formula, symmetry, system, functional, result
Bi2Ca4O9, "P-3c1, no. 165", -, r²SCAN, Ca-projected ⟨ω_ph⟩ 229 cm^-1; Bi-projected ⟨ω_ph⟩ 150 cm^-1; O-projected ⟨ω_ph⟩ 387 cm^-1
V2Cs3Cl9, "P63/mmc, no. 194", -, r²SCAN+U+rVV10 and HSE06, total (electronic + ionic) dielectric constant 5.5
Be3ZnSe4, "P-43m, no. 215", conduction-band electrons, r²SCAN+SOC, thermopower S with 1e+18 carriers/cm³ at 900 K -635 uV/K; thermopower S with 1e+19 carriers/cm³ at 900 K -438 uV/K; thermopower S with 1e+20 carriers/cm³ at 900 K -244 uV/K; thermopower S with 1e+21 carriers/cm³ at 900 K -92 uV/K
ZrSe2S, P21/m, -, r²SCAN+rVV10, Zr-projected ⟨ω_ph⟩ 180 cm^-1; Se-projected ⟨ω_ph⟩ 142 cm^-1; S-projected ⟨ω_ph⟩ 259 cm^-1
SnInF3, "Cm, no. 8", -, r²SCAN, "RI for light linearly polarised in the direction θ = 20° (from z), φ = 0° (from x) 2.007; refractive index for light polarized along the b axis 2.101; RI for light linearly polarised in the direction θ = 70° (from z), φ = 180° (from x) 2.118"
AlGaCoO4, "P41, no. 76", -, HSE, high-frequency dielectric constant 3.63; real part of the refractive index 1.91; double refraction 0.008; normal-incidence reflectivity from ε_∞ 0.097; electronic contribution to the polarizability 7.65 Å³ per formula unit
1T-PtS2, "P-3m1, no. 164", -, HSE06+SOC, "σ_a/τ (undoped, 600 K) 5.5e-05 ×10¹⁸ per Ω m s; σ_a/τ (undoped, 900 K) 0.0077 ×10¹⁸ per Ω m s; relaxation-time-normalized electrical conductivity of the undoped crystal parallel to the c axis at 600 K 6.1e-05 ×10¹⁸ per Ω m s; relaxation-time-normalized electrical conductivity of the undoped crystal parallel to the c axis at 900 K 0.0079 ×10¹⁸ per Ω m s"
(H3O)Nd(SO4)2, P21/c, -, r²SCAN+rVV10, specific heat at constant volume at 298 K 0.608 J g⁻¹ K⁻¹